Relaxed structures from a DFT study of N on O's site near the interface of SiO2 on the polar faces of GaN

They can include metastable forms and reference structures, such as a clean host or a free molecule. Learned potentials proposed many of the starting structures, and made any amorphous part.

A periodic cell (Ga158H12N151O145Si66, charge +1), relaxed in HSE06:
532
Lattice="11.0371 11.4701 0 -11.9201 11.4701 0 0.483 -0.349 25.1699" pbc="T T T"
N -9.159 8.861 0.449
N 2.289 8.87 0.438
N -3.023 7.218 0.515
N -3.478 18.613 0.451
N -6.892 11.136 0.625
N 4.565 11.093 0.58
N -2.103 4.178 0.688
N 3.209 5.763 0.698
N 0.102 6.5 0.706
N -6.064 8.024 0.704
N 5.411 7.988 0.672
N -2.51 15.669 0.749
N 5.808 16.352 0.744
N 2.796 17.208 0.718
N -0.295 17.959 0.729
N 0.996 3.473 0.83
N -0.78 9.58 0.83
N 7.693 10.309 0.778
N -10.031 11.945 0.835
N 1.428 11.946 0.85
N -5.664 16.342 0.751
N -1.218 21.024 0.791
N -1.185 1.161 0.868
N -3.765 10.368 0.859
N -1.62 12.68 0.911
N -4.721 13.411 0.917
N 6.743 13.396 0.917
N 0.575 14.95 0.865
N -7.82 14.204 0.973
N 3.67 14.188 0.966
Ga 4.063 9.343 1.221
Ga -7.4 9.361 1.238
Ga -1.658 19.199 1.233
Ga -0.368 4.75 1.346
Ga -3.464 5.434 1.258
Ga 1.855 7.082 1.267
Ga -1.237 7.751 1.265
Ga 7.199 8.512 1.274
Ga -4.28 8.557 1.339
Ga -10.454 10.097 1.299
Ga 1.014 10.108 1.329
Ga 3.265 12.352 1.345
Ga 1.468 18.548 1.284
Ga -2.508 2.424 1.421
Ga 2.743 4.01 1.423
Ga 4.977 6.2 1.383
Ga 9.426 10.864 1.449
Ga -5.166 11.593 1.407
Ga 6.291 11.575 1.36
Ga -8.216 12.362 1.377
Ga 2.336 15.469 1.442
Ga -0.756 16.23 1.411
Ga -3.903 16.884 1.362
Ga 4.569 17.679 1.379
Ga 0.541 1.701 1.473
Ga -2.031 10.903 1.503
Ga 0.114 13.187 1.512
Ga -2.946 13.903 1.479
Ga -6.055 14.642 1.545
Ga 5.435 14.662 1.533
N -3.423 5.499 3.248
N 1.888 7.052 3.241
N -1.235 7.784 3.246
N 7.189 8.521 3.236
N -7.39 9.326 3.229
N 4.087 9.309 3.209
N -1.678 19.239 3.22
N -0.34 4.73 3.303
N 4.979 6.249 3.308
N -6.493 6.261 3.315
N -4.292 8.544 3.286
N 1.015 10.076 3.282
N 6.301 11.579 3.321
N -8.252 12.366 3.341
N 3.231 12.359 3.324
N -0.772 16.201 3.345
N -3.869 16.959 3.293
N 1.459 18.522 3.256
N 0.571 21.542 3.261
N 0.568 1.678 3.394
N 2.754 3.985 3.354
N 9.401 10.836 3.375
N -2.066 10.855 3.421
N -5.174 11.599 3.358
N 0.134 13.155 3.427
N -2.974 13.915 3.412
N 8.507 13.905 3.371
N -6.062 14.664 3.446
N 5.422 14.664 3.441
N 2.325 15.452 3.371
Ga 3.199 5.774 3.947
Ga 0.108 6.525 3.902
Ga -2.978 7.262 3.939
Ga 5.414 8.048 3.912
Ga -6.068 8.054 3.93
Ga -9.135 8.826 3.932
Ga 2.341 8.818 3.93
Ga 7.625 10.306 3.947
Ga -0.32 18.005 3.914
Ga -3.416 18.741 3.941
Ga -1.189 21.013 3.926
Ga 0.984 3.475 3.982
Ga -2.11 4.239 3.951
Ga -5.164 4.999 3.981
Ga -0.743 9.546 3.953
Ga -3.847 10.32 3.981
Ga -6.942 11.085 3.972
Ga 4.537 11.077 3.951
Ga -10.025 11.85 3.957
Ga 1.466 11.851 3.97
Ga -1.633 12.642 4.043
Ga 9.835 12.631 4.003
Ga -4.738 13.373 4.029
Ga 6.745 13.364 3.993
Ga 3.64 14.148 4.003
Ga -7.855 14.156 4.007
Ga 0.565 14.946 4.012
Ga -2.538 15.709 3.997
Ga -5.623 16.464 4.005
Ga 2.778 17.244 3.956
N 0.99 3.46 5.912
N -2.113 4.242 5.9
N 3.222 5.763 5.887
N 0.121 6.521 5.87
N -2.978 7.276 5.897
N 5.423 8.046 5.88
N -6.058 8.051 5.897
N -9.134 8.831 5.889
N 2.346 8.827 5.886
N -0.736 9.557 5.9
N -3.847 10.324 5.931
N 7.629 10.315 5.902
N -6.939 11.091 5.929
N 4.54 11.085 5.911
N -10.034 11.85 5.907
N 1.449 11.851 5.918
N 9.838 12.626 5.948
N 6.728 13.379 5.928
N 3.631 14.16 5.949
N 0.554 14.933 5.935
N -2.551 15.716 5.93
N -5.623 16.472 5.936
N 5.86 16.472 5.924
N 2.784 17.233 5.896
N -0.319 17.995 5.878
N -3.419 18.746 5.894
N -1.18 21.024 5.878
N -1.638 12.634 5.98
N -4.752 13.388 5.956
N -7.851 14.165 5.95
Ga -0.338 4.729 6.521
Ga 1.899 7.038 6.501
Ga -1.214 7.789 6.536
Ga 9.407 10.814 6.531
Ga 8.493 13.918 6.522
Ga 5.415 14.683 6.547
Ga -0.771 16.204 6.541
Ga 1.463 18.51 6.506
Ga -1.654 19.263 6.536
Ga 0.585 1.67 6.554
Ga 2.739 3.994 6.553
Ga -3.428 5.506 6.587
Ga 4.974 6.273 6.573
Ga -4.295 8.545 6.572
Ga 7.182 8.546 6.564
Ga -7.372 9.311 6.575
Ga 4.108 9.308 6.566
Ga 1.011 10.08 6.574
Ga -2.068 10.817 6.553
Ga -5.17 11.597 6.576
Ga 6.31 11.594 6.554
Ga -8.279 12.362 6.554
Ga 3.207 12.36 6.553
Ga 0.152 13.142 6.574
Ga -2.985 13.921 6.551
Ga -6.072 14.685 6.566
Ga 2.309 15.464 6.561
Ga -3.872 16.981 6.599
Ga 4.541 17.741 6.573
Ga 0.565 21.55 6.566
N 1.924 7.043 8.425
N 8.476 13.92 8.448
N 1.483 18.513 8.43
N 0.601 1.665 8.508
N 2.711 4.007 8.49
N -0.343 4.711 8.462
N -3.45 5.506 8.547
N 4.983 6.269 8.531
N -1.22 7.796 8.486
N -4.285 8.554 8.532
N 7.193 8.553 8.524
N -7.356 9.312 8.546
N 4.124 9.31 8.538
N 1.013 10.088 8.547
N -2.047 10.807 8.497
N 9.429 10.805 8.478
N -5.16 11.605 8.526
N 6.319 11.603 8.509
N -8.284 12.368 8.502
N 3.199 12.367 8.501
N 0.164 13.135 8.525
N -3.003 13.922 8.472
N -6.082 14.696 8.505
N 5.4 14.695 8.492
N 2.274 15.477 8.497
N -0.782 16.183 8.478
N 4.545 17.739 8.533
N -1.662 19.266 8.485
N 0.568 21.559 8.54
N -3.892 16.978 8.556
Ga 0.154 6.516 8.993
Ga -1.654 12.639 9.017
Ga 9.821 12.638 9
Ga -0.286 17.989 9.001
Ga -2.111 4.216 9.118
Ga 2.33 8.792 9.137
Ga -6.938 11.13 9.123
Ga 4.544 11.128 9.117
Ga -4.761 13.415 9.134
Ga 6.719 13.414 9.118
Ga -7.878 14.195 9.061
Ga 3.607 14.194 9.058
Ga -2.551 15.69 9.133
Ga 1.886 20.264 9.138
Ga 0.968 3.455 9.178
Ga 3.208 5.769 9.173
Ga -2.971 7.279 9.194
Ga -6.02 8.022 9.204
Ga 5.457 8.023 9.2
Ga -0.733 9.539 9.208
Ga -3.808 10.337 9.167
Ga 7.67 10.338 9.156
Ga -10.021 11.862 9.219
Ga 1.464 11.861 9.228
Ga 0.533 14.927 9.19
Ga 5.82 16.45 9.235
Ga -5.661 16.452 9.241
Ga 2.77 17.24 9.176
Ga -3.413 18.753 9.196
Ga -1.177 21.012 9.201
N 0.219 6.518 10.856
N -1.689 12.653 10.889
N 9.787 12.652 10.874
N -7.937 14.227 10.943
N 3.544 14.226 10.94
N -0.224 17.99 10.864
N -2.127 4.206 11.055
N 3.223 5.763 11.095
N 2.371 8.8 11.084
N -3.739 10.368 11.111
N 7.738 10.368 11.101
N -6.949 11.15 11.105
N 4.532 11.148 11.099
N -4.799 13.427 11.077
N 6.68 13.425 11.064
N -2.568 15.678 11.069
N 2.782 17.235 11.098
N 1.927 20.272 11.084
N 0.89 3.427 11.196
N -2.973 7.27 11.169
N -5.997 8.052 11.22
N 5.482 8.051 11.215
N -0.688 9.485 11.247
N 0.452 14.899 11.208
N -5.705 16.424 11.249
N 5.772 16.424 11.246
N -3.415 18.742 11.17
N -1.132 20.957 11.239
N -9.996 11.875 11.272
N 1.487 11.874 11.28
Ga -7.355 9.339 11.466
Ga 4.125 9.339 11.463
Ga -0.381 4.842 11.592
Ga 8.477 13.884 11.646
Ga -0.82 16.314 11.604
Ga 0.427 1.571 11.69
Ga -1.133 7.593 11.662
Ga -1.941 10.908 11.673
Ga 9.535 10.909 11.663
Ga -5.123 11.63 11.693
Ga 6.356 11.63 11.685
Ga -8.18 12.516 11.724
Ga 3.304 12.517 11.728
Ga -0.01 13.041 11.702
Ga -3.001 13.885 11.658
Ga -6.206 14.589 11.723
Ga 5.275 14.588 11.718
Ga -1.576 19.066 11.663
Ga 2.708 3.996 11.782
Ga -3.463 5.449 11.764
Ga 1.889 6.999 11.773
Ga 2.273 15.467 11.784
Ga -3.904 16.922 11.771
Ga 1.449 18.47 11.776
Ga -4.21 8.62 11.88
Ga 7.267 8.623 11.878
Ga 1.096 10.033 11.923
Ga 0.651 21.505 11.917
Ga 4.911 6.267 11.95
Ga 4.469 17.737 11.954
O -0.858 6.051 13.04
O -1.297 17.519 13.053
O -0.951 11.815 13.173
O 10.522 11.813 13.162
O -7.042 13.545 13.208
O 4.433 13.537 13.205
H 2.709 3.926 13.311
H 1.666 6.945 13.287
H 2.285 15.399 13.313
H 1.225 18.414 13.289
O -5.267 11.324 13.435
O 6.21 11.331 13.428
O -2.966 13.474 13.42
O 8.512 13.475 13.409
O -3.293 5.311 13.554
O -3.738 16.8 13.562
O -4.075 8.957 13.669
O 7.4 8.965 13.666
O -9.997 9.783 13.662
O 1.489 9.781 13.668
O 4.802 6.382 13.774
O 4.35 17.86 13.778
Si -1.874 5.585 14.235
Si -2.086 12.411 14.241
Si 9.391 12.414 14.233
Si -2.317 17.061 14.246
Si -4.396 10.375 14.39
Si 7.078 10.383 14.386
O -2.966 11.131 14.724
O 8.507 11.138 14.723
Si -6.96 13.909 14.814
Si 4.51 13.91 14.811
O -1.323 4.258 14.945
O -8.324 8.078 14.909
O 3.179 8.085 14.899
Si -9.093 9.496 14.949
O -5.851 15.11 14.894
O 5.608 15.12 14.882
Si 2.397 9.496 14.952
O -7.926 10.634 14.974
O 3.551 10.645 14.984
O -1.787 15.73 14.967
Si 3.941 6.677 15.106
Si 3.487 18.146 15.112
O 2.821 5.499 15.299
O -1.857 6.826 15.273
O -8.401 14.407 15.347
O 3.064 14.395 15.344
O 2.375 16.961 15.305
O -2.29 18.302 15.286
O -0.886 1.692 15.446
O -1.335 13.161 15.459
O 0.988 3.509 15.676
O -5.358 10.261 15.702
O 6.117 10.268 15.699
O -6.5 12.674 15.733
O 4.981 12.682 15.737
O 0.534 14.981 15.669
Si -0.578 3.214 15.92
Si 2.492 4.046 15.924
Si -1.029 14.684 15.93
Si 2.041 15.507 15.924
O -4.115 5.857 16.033
Si -6.729 11.084 15.971
Si 4.75 11.094 15.982
O -4.53 17.307 16.055
Si -5.134 15.784 16.182
Si 6.33 15.801 16.166
O 1.551 9.544 16.316
O 1.088 21.032 16.305
Si -2.958 6.951 16.436
O -6.696 6.783 16.529
O 4.799 6.779 16.521
Si -3.386 18.416 16.454
O -3.268 8.532 16.659
O 8.198 8.521 16.678
O -4.013 14.766 16.729
O 7.465 14.79 16.698
O -0.945 9.857 16.89
O -1.419 21.348 16.866
O -6.286 15.919 17.316
O 5.183 15.923 17.307
O -1.126 3.36 17.454
O 2.602 4.173 17.507
Si -2.432 9.647 17.502
Si 0.529 9.589 17.535
Si 9.025 9.658 17.499
O -7.211 10.803 17.488
O 4.27 10.814 17.5
O -1.564 14.824 17.471
O 2.146 15.621 17.509
Si 0.052 21.06 17.514
O -3.327 10.981 17.693
O 8.11 10.978 17.689
Si 5.285 5.947 17.847
O -2.369 6.476 17.864
Si 4.826 17.415 17.852
O -2.79 17.951 17.885
Si -2.653 3.221 18.034
Si -3.087 14.68 18.06
O 0.073 19.636 18.311
O 0.585 8.189 18.367
O -10.561 10.788 18.537
O 0.949 10.803 18.542
O -4.88 6.434 18.691
O 6.615 6.436 18.689
O -3.334 13.3 18.843
O 8.136 13.307 18.806
Si 2.767 4.891 18.921
O 4.079 5.846 18.911
Si 2.296 16.354 18.919
O 3.61 17.307 18.906
O -2.097 9.19 19.025
O 9.387 9.225 19.025
Si -7.008 11.284 19.015
Si 4.458 11.294 19.031
Si -3.878 11.79 18.999
Si 7.579 11.809 18.989
O -3.114 4.371 19.087
Si -3.345 5.977 19.059
O -3.541 15.843 19.109
Si -3.776 17.449 19.068
O -5.465 11.724 19.158
O 5.994 11.756 19.17
O 1.005 17.278 19.246
O 1.494 5.822 19.27
O -7.887 12.625 19.269
O 3.558 12.619 19.294
Si 0.534 18.781 19.61
Si 1.027 7.317 19.66
O 2.95 3.659 19.928
O 2.474 15.13 19.938
O -7.429 10.046 20.001
O 4.061 10.041 20.016
Si -10.697 11.341 20.058
Si 0.785 11.334 20.068
O 1.815 19.531 20.243
O 1.686 1.408 20.264
O -3.287 11.099 20.348
O 8.179 11.132 20.342
O 1.206 12.882 20.279
Si -8.756 13.575 20.258
Si 2.687 13.576 20.277
O 2.288 8.054 20.36
Si -2.025 10.1 20.366
Si 9.45 10.149 20.359
O -2.868 6.622 20.454
O -0.742 11.07 20.498
O 10.727 11.123 20.499
O -3.328 18.1 20.477
O -0.235 7.143 20.684
O -0.709 18.641 20.674
Si -8.59 9.379 20.928
Si 2.918 9.406 20.985
O -9.765 10.481 21.054
O 1.735 10.5 21.073
Si -1.708 7.367 21.3
Si -2.178 18.894 21.297
O -2 8.95 21.485
O -2.451 20.472 21.483
O -7.919 13.685 21.637
O 3.501 13.677 21.666
O 4.862 11.514 22.337
O -8.194 8.922 22.443
O -6.558 11.543 22.38
O 3.326 9.019 22.544
O -1.822 6.765 22.831
Si -7.078 12.989 22.797
Si 4.354 12.957 22.808
O -2.324 18.36 22.855
N 6.221 8.934 23.292
O -5.74 8.977 23.442
O 4.866 4.511 23.49
O -0.418 4.599 23.543
O 2.313 5.13 23.532
O 1.142 7.682 23.492
O 7.68 8.852 23.536
O -5.839 13.777 23.535
O 4.531 16.014 23.472
O 0.735 19.133 23.517
O -1.662 2.217 23.598
O -3.111 4.385 23.622
O 5.547 13.726 23.584
O -2.163 13.785 23.637
O -0.834 16.152 23.563
O 1.93 16.498 23.559
O 1.095 1.117 23.709
O 6.928 6.41 23.66
O -4.496 6.585 23.667
Ga 5.589 10.672 23.731
O 4.303 6.98 23.776
O -3.151 8.658 23.84
Si 2.284 8.744 23.798
O 9.791 10.582 23.778
Ga -5.883 10.711 23.813
O -1.594 10.691 23.829
O -4.143 11.251 23.845
O 0.641 12.689 23.757
O -3.425 16.12 23.752
O 3.828 18.415 23.83
Si 1.921 20.168 23.776
Ga 0.73 5.94 23.909
Si -2.947 7.075 23.948
O -9.742 10.203 23.869
O 1.603 10.224 23.874
O 7.266 11.418 23.909
O 3.216 12.521 23.946
O -8.233 12.587 23.937
Si -3.383 17.837 23.925
Si -1.679 3.753 24.032
Ga -5.414 15.513 24.028
Ga 6.173 15.465 23.959
Ga 0.415 17.399 23.954
Ga -0.65 0.825 24.066
Si 3.749 5.455 24.077
Si 5.791 7.515 24.084
Si -5.734 7.572 24.107
Ga -1.103 12.393 24.112
Si -2.012 15.277 24.14
Si 3.371 16.868 24.093
Si 8.292 10.245 24.193
Si -9.585 11.758 24.246
Si -3.046 10.187 24.263
Si 1.835 11.77 24.264
H -0.786 20.776 24.945
H 1.483 3.077 24.978
H -0.348 9.351 24.986
H 1.069 14.546 25.014
H -4.261 13.016 25.063
H 7.187 12.999 25.063
H -7.29 13.847 25.129
H 4.249 13.861 25.122
